First-principles data

Compound	Space group	Functional	Result	expt.
V$_{3}$Pb$_{2}$O$_{9}$	Cc, no. 9	r2SCAN+U shifted to the HSE06 gap	refractive index at 589 nm nearly normal to the ab plane 2.26; refractive index for 589 nm light polarised at an angle of 3° to the a-axis 2.27; refractive index along the b axis at 589 nm 2.31	-
RbH$_{3}$S$_{2}$O$_{8}$	P2$_{1}$/c, no. 14	r2SCAN shifted to the HSE06 gap	refractive index for 589 nm light polarised at an angle of 42° to the a-axis 1.50; refractive index along the b axis at 589 nm 1.53; principal index of refraction at λ = 589 nm with vibration direction 38° from c 1.54	-
CrCs$_{2}$Cl$_{2}$F$_{4}$	I4/mmm, no. 139	r2SCAN+U+rVV10 shifted to the HSE06 gap	real part of the refractive index at 589 nm with the electric field perpendicular to c 1.68; refractive index along the c axis at 589 nm 1.80	-
Cd$_{2}$MgPbF$_{8}$	P2/m, no. 10	r2SCAN shifted to the HSE06 gap	refractive index for 589 nm light polarised at an angle of 40° to the a-axis 1.60; principal index of refraction at λ = 589 nm with vibration direction 39° from c 1.61; refractive index along the b axis at 589 nm 1.63	-
monoclinic InTa(PO4)2	C2/m, No. 12	r2SCAN shifted to the HSE06 gap	refractive index along the b axis at 589 nm 1.84; refractive index for 589 nm light polarised at an angle of 19° to the a-axis 1.85; principal index of refraction at λ = 589 nm with vibration direction 21° from c 1.89	-
Co$_{5}$Ca$_{6}$O$_{15}$	C2, no. 5	r2SCAN+U shifted to the HSE06 gap	principal index of refraction at λ = 589 nm with vibration direction 41° from c 2.32; refractive index along the b axis at 589 nm 2.33; refractive index for 589 nm light polarised at an angle of 36° to the a-axis 2.65	-
ScCsP$_{2}$Se$_{3}$S$_{4}$	C2, no. 5	r2SCAN+rVV10 shifted to the HSE06 gap	refractive index along the c axis at 589 nm 2.33; refractive index along the b axis at 589 nm 2.41; n(589 nm) for E ⊥ bc 2.57	-
VMg$_{2}$AcN$_{4}$	Pmn2$_{1}$, no. 31	r2SCAN shifted to the HSE06 gap	refractive index at 589 nm for light polarized along a 2.57; refractive index along the b axis at 589 nm 2.50; refractive index along the c axis at 589 nm 2.51	-
Cs2ReClF6	C2/m	r2SCAN shifted to the HSE06 gap	refractive index nearly perpendicular to (100) at a wavelength of 589 nm 1.53; refractive index along the b axis at 589 nm 1.58; principal index of refraction at λ = 589 nm with vibration direction 5° from c 1.59	-
V$_{2}$Sr$_{5}$N$_{6}$	C2/c, no. 15	r2SCAN shifted to the HSE06 gap	refractive index along the c axis at 589 nm 2.02; refractive index along the b axis at 589 nm 2.34; n(589 nm) for E ⊥ bc 2.37	-
CH$_{5}$B$_{9}$Br$_{5}$Cs	P4/nmm, no. 129	r2SCAN+rVV10 shifted to the HSE06 gap	real part of the refractive index at 589 nm with the electric field perpendicular to c 1.84; refractive index along the c axis at 589 nm 1.85	-
Cs$_{3}$SbS$_{4}$·H$_{2}$O	P2$_{1}$/c, no. 14	r2SCAN+rVV10 shifted to the HSE06 gap	principal index of refraction at λ = 589 nm with vibration direction 55° from c 1.99; refractive index along the b axis at 589 nm 1.99; refractive index for 589 nm light polarised at an angle of 18° to the a-axis 2.01	-
CaPbBr4	P2/m	r2SCAN+rVV10 shifted to the HSE06 gap	refractive index nearly perpendicular to (100) at a wavelength of 589 nm 2.01; refractive index along the b axis at 589 nm 2.09; principal index of refraction at λ = 589 nm with vibration direction 6° from c 2.11	-
MgBiO$_{3}$	R$\bar{3}$, no. 148	r2SCAN shifted to the HSE06 gap	real part of the refractive index at 589 nm with the electric field perpendicular to c 3.25; refractive index along the c axis at 589 nm 2.77	-
FeMnSr$_{3}$O$_{7}$	I4mm, no. 107	r2SCAN+U shifted to the HSE06 gap	real part of the refractive index at 589 nm with the electric field perpendicular to c 1.91; refractive index along the c axis at 589 nm 2.92	-
AcNF	C2/m, no. 12	r2SCAN shifted to the HSE06 gap	principal index of refraction at λ = 589 nm with vibration direction 27° from c 2.20; refractive index along the b axis at 589 nm 2.38; refractive index for 589 nm light polarised at an angle of 21° to the a-axis 2.55	-
UPa$_{3}$Na$_{4}$N$_{8}$	R$\bar{3}$m, no. 166	r2SCAN shifted to the HSE06 gap	real part of the refractive index at 589 nm with the electric field perpendicular to c 2.54; refractive index along the c axis at 589 nm 2.12	-
BiCl	C2/m, no. 12	r2SCAN+rVV10 shifted to the HSE06 gap	refractive index nearly perpendicular to (100) at a wavelength of 589 nm 2.77; refractive index along the b axis at 589 nm 3.02; principal index of refraction at λ = 589 nm with vibration direction 4° from c 4.26	-
Mn$_{2}$P$_{3}$O$_{10}$	P2$_{1}$/m, no. 11	r2SCAN+U shifted to the HSE06 gap	refractive index along the b axis at 589 nm 1.25; principal index of refraction at λ = 589 nm with vibration direction 19° from c 1.68; refractive index for 589 nm light polarised at an angle of 29° to the a-axis 2.00	-
CdPb$_{3}$Se$_{4}$	R$\bar{3}$m, no. 166	r2SCAN+rVV10 shifted to the HSE06 gap	real part of the refractive index at 589 nm with the electric field perpendicular to c 5.38; refractive index along the c axis at 589 nm 5.25	-
ZnCrO4	P21/c	r2SCAN shifted to the HSE06 gap	refractive index for 589 nm light polarised at an angle of 9° to the a-axis 2.29; refractive index along the b axis at 589 nm 2.30; refractive index at 589 nm nearly normal to the ab plane 2.33	-
CoAgRbCl$_{4}$	P2$_{1}$/m, no. 11	r2SCAN+U+rVV10 shifted to the HSE06 gap	refractive index along the b axis at 589 nm 1.76; refractive index for 589 nm light polarised at an angle of 53° to the a-axis 1.77; principal index of refraction at λ = 589 nm with vibration direction 36° from c 1.81	-
PbZnK$_{2}$	Cmcm, no. 63	r2SCAN shifted to the HSE06 gap	refractive index at 589 nm for light polarized along a 3.13; refractive index along the b axis at 589 nm 5.20; refractive index along the c axis at 589 nm 4.56	-
antarcticite (CaCl$_{2}$·6H$_{2}$O)	-	r2SCAN+rVV10 shifted to the HSE06 gap	real part of the refractive index at 589 nm with the electric field perpendicular to c 1.60; refractive index along the c axis at 589 nm 1.54	refractive index = 1.55 (antarcticite, at 589 nm, in the basal plane), refractive index = 1.4949 (at 589 nm, along c)